{"formula": "Al₃RuTi", "sg": "#156", "xc": "DFT (r2SCAN)", "density ρ [g cm⁻³]": 4.532, "mean nearest-neighbor separation [Å]": 2.562, "lattice parameter along the a axis [Å]": 4.281, "c [Å]": 5.306, "average distance from the Ru site to its 11 nearest neighbors [Å]": 2.683}
{"formula": "WTeO6", "sg": "Cmmm", "case": "-1.6% biaxial strain in the (100) plane", "xc": "DFT (r2SCAN)", "computed minimum vertical band gap [eV]": 1.940}